{"compound": "InZnHf2", "system": "(110)-oriented slab, thickness ≈ 8 Å, Mg substituted for the outermost In", "method": "PBEsol", "average nearest-neighbor distance [Å]": 2.861, "thickness d from the bottommost to the topmost atom [Å]": 6.842, "nearest-neighbour separation between a substitutional atom and the host film [Å]": 3.052}